With DFT (PBEsol), we obtain for a slab model of the (10-10) surface of Nb2RuAl3 (about 13 Å thick, orientation given in the ordered crystal's axes, with germanium in place of the outermost aluminum) a work function of 4.08 eV.
With DFT (r2SCAN), we obtain for the (10-11) surface of Ni2AuSn2Sb2 [R-3m] (11.0 Å film) a surface energy of 0.59 J/m2.